Formula; Case; Functional; Remark; Result
H-covered Si(001)-(2×1) with rebonded SB step edges, apart from the reacting sites; reaction SiH3CH3(g) → SiH2CH3* + H* (dissociative adsorption) at two neighbouring rebonded atoms at a step's foot (bare Si and bare Si), surface supercell of 4.73 nm²; transition-state theory on rev-vdW-DF2//r²SCAN+rVV10; "r2SCAN+rVV10 missed its lab check on barriers; the saddle may be that of another motion"; log10 of the rate coefficient in s⁻¹ for crossing the barrier out of the adsorbed state at 1000 °C 11.9
α-cristobalite SiO2(101) with 4.9 single silanols per nm²; reaction O-H* + AlCl3 → O-AlCl2* + HCl (first ligand exchange), 1.63 nm² cell; transition-state theory on RPBE//r²SCAN+rVV10; "r2SCAN+rVV10 missed its lab check on barriers; a lower path may exist"; "log10 of the rate coefficient in s⁻¹ for crossing the barrier out of the adsorbed state at 100 °C 2.1; log10 of the rate coefficient in s⁻¹ for crossing the barrier out of the adsorbed state at 200 °C 4.2; log10 of the rate coefficient in s⁻¹ for crossing the barrier out of the adsorbed state at 300 °C 5.6; log10 of the rate coefficient in s⁻¹ for crossing the barrier out of the adsorbed state at 400 °C 6.5"
clean Si(001)-(2×1) surface; "reaction GeH4(g) → GeH3* + H* (dissociative adsorption; GeH3 goes to the Ge atom and H to the Si atom) at the two atoms of one dimer (bare Si and bare Ge), surface supercell of 2.36 nm²"; transition-state theory on HSE06-D3(BJ)//r²SCAN+rVV10; r2SCAN+rVV10 missed its lab check on barriers; "log10 of the rate coefficient in s⁻¹ for crossing the barrier out of the adsorbed state at 800 °C 10.2; log10 of the rate coefficient in s⁻¹ for crossing the barrier out of the adsorbed state at 1000 °C 10.6"